DFT results

PBE+D3 gives the (010) surface plane of BaSeS in Cc, no. 9 (9.9 Å film) (remark: doubtful: it includes the strain energy of another functional's geometry) a surface energy of 0.6 J/m2.
DFT-PBE predicts that CoTi in Pm-3m, no. 221 (remark: doubtful) has a density of states within about 0.2 eV of the Fermi level of 1.368 states/eV per atom and a mean Fermi velocity of 3.229 10⁵ m/s.
HSE06@PBE predicts that the (0001) surface plane of alpha-quartz GeO2 (5.8 Å film) has an electron affinity of 6.0 eV.
DFT-PBE predicts that Na2LiCo3O6 in C2/m, no. 12 has an elastic Debye temperature of 658.7 K.
r²SCAN+D3(BJ) gives hexagonal-diamond Ge a theoretical gap between filled and empty levels of 0.062 eV.
DFT-PBE predicts that Li substituting for Mg (site 1 of 2) in clinopyroxene MgGeO3 in C2/c (12.5% Li) has a net spin moment of the cell of 1 μB and a largest spin moment on one atom of 0.220 μB.
hybrid DFT (HSE06) predicts that ordered Hg0.5Zn0.25Cd0.25Te in I-42m, no. 121 has a theoretical band gap of 0.7 eV.
PBE+D3(BJ) predicts that the (111) surface plane of fcc Ag (4.8 Å film) has a surface energy of 1.3 J/m2. When Ag (Fm-3m) is measured, the mean surface energy is 1.14 J/m² (crystal-vapour).
DFT (r2SCAN) predicts that Ge-site Pb in ThNi2Ge2 in I4/mmm, no. 139 (under +0.75% of biaxial strain in the (001) plane (on the ordered crystal's own axes), 1 in 10) has a density of states within about 0.4 eV of the Fermi level of 0.571 states/eV per atom.
DFT (LDA) gives a neutral interstitial Cu atom in ordered Ge0.5Si0.5C in R3m, no. 160 (28-atom cell, from the pure elements) (remark: doubtful: it includes the strain energy of another functional's geometry) a formation energy of 3.8 eV.
DFT-PBE gives the (100) surface plane of ordered Sr0.5Ca0.5TiO3 in I-42m, no. 121 (8.1 Å film) an ionization potential of 6.0 eV.
DFT-PBEsol gives Ga2AlSbAs2 in Imm2 a lattice constant a of 4.131 Å, a lattice constant b of 4.136 Å, a lattice constant c of 17.47 Å, a density of 4.873 g/cm³, a mean distance to the nearest neighbour of 2.505 Å and a shortest distance between two atoms of 2.483 Å.
PBE0@PBE gives a two-dimensional structure of Mg2SnBr6 a theoretical widest gap near the Fermi level of 4.492 eV and a theoretical gap between filled and empty levels of 4.492 eV.
DFT (r2SCAN) gives the (110) surface plane of TiWRu2 in P4/mmm, no. 123 (6.3 Å film) a density of states within about 0.2 eV of the Fermi level of 0.672 states/eV per atom.
PW91 predicts that the (11-20) surface plane of LuF3 in P-3m1, no. 164 (3.9 Å film) has a theoretical band gap of 7.1 eV.
hybrid DFT (HSE06) predicts that the (010) surface plane of Ba2Sn in Pnma, no. 62 (5.5 Å film) (remark: doubtful: the gap is so narrow that the bands may be crossed or inverted) has a theoretical band gap of 0.1 eV.